When an ordered monolayer of the amine C8H19N (R-NH2 → RNH2*, R = octyl) on clean Cu(100) (5.26 molecules per nm², 2 per cell) is calculated with optB88-vdW on rev-vdW-DF2 geometries (remark: not checked against measurements; noisy by about 0.05 eV), the work function of the uncoated surface is 4.84 eV.
When an ordered monolayer of the alkyne C8H6 (R-C≡CH → RCC* + ½ H2, R = phenyl) on clean Mo(110) (3.58 molecules per nm², 1 per cell) is calculated with optB88-vdW on rev-vdW-DF2 geometries (remark: not checked against measurements; noisy by about 0.05 eV), the work function of the uncoated surface is 4.85 eV.
We ran optB88-vdW on rev-vdW-DF2 geometries on an ordered monolayer of the sulfonic acid C10H5F17O3S (R-SO3H → RSO3* + ½ H2, R = 1H,1H,2H,2H-perfluorodecyl) on clean W(110) (2.36 molecules per nm², 1 per cell) (remark: not checked against measurements; noisy by about 0.05 eV) and found that its work function of the uncoated surface is 5.06 eV.
When an ordered monolayer of the amine C6H7N (R-NH2 → RNH2*, R = phenyl) on clean Ru(0001) (3.97 molecules per nm², 2 per cell) is calculated with optB88-vdW on rev-vdW-DF2 geometries (remark: not checked against measurements; noisy by about 0.05 eV), the work function of the uncoated surface is 5.32 eV.